| Crystal | Method | Density of states within about 0.4 eV of the Fermi level [states/eV per atom] | Spin polarisation near the Fermi level [%] | Largest spin moment on one atom [μB] |
|---|---|---|---|---|
| hexagonal Co3N | DFT (PBE) | 1.197 | -47.90 | 0.912 |